Calculated properties

Calculations on Hg3Ga2I2 (P2/m) with r²SCAN+rVV10 yield a principal EFG component Vzz at the Ga site of -12.6 ×10²¹ V/m², a (Vxx − Vyy)/Vzz at the Ga site of 0.36, a modulus of the gallium nuclear quadrupole coupling e²Qq/h of 52.0 MHz, a highest-frequency Ga NQR line of 26.5 MHz, a principal EFG component Vzz at the I site of -27.8 ×10²¹ V/m² and a (Vxx − Vyy)/Vzz at the I site of 0.19.
With r2SCAN meta-GGA, we obtain for ScZrCoRu (P4mm) a Sc 3d partial density of states at the Fermi level per eV per Sc atom of 0.30, a Zr 4d partial density of states at the Fermi level per eV per Zr atom of 0.27, a Co 3d partial density of states at the Fermi level per eV per Co atom of 0.18 and a Ru 4d partial density of states at the Fermi level per eV per Ru atom of 0.23.
Calculations on Sr₂TiTaO₆ (P1̄) with r²SCAN+U yield a volume per atom of 13 Å^3/atom.
Calculations on CrCl₃·6H₂O (C2/c) with r²SCAN+U+rVV10 yield a conduction-band density-of-states effective mass of 7.4 m_0, an effective density of states at the conduction band edge at 300 K of 5e+20 cm⁻³, a CB1–CB2 separation within the CBM spin channel of 0.00 eV, an E_CBM(opposite spin) − E_CBM of 0.85 eV, an effective mass of a hole (m*h) of 11 m_0 and a mdh* of 10 m_0.